Benchmark for orthorhombic NiSe2

Density
- experiment: 6.72 g/cm³ (kullerudite, calculated from X-ray cell)
- calculated, r2SCAN+rVV10: 6.53 g/cm³
- calculated, r2SCAN: 6.43 g/cm³
- calculated, PBEsol: 6.95 g/cm³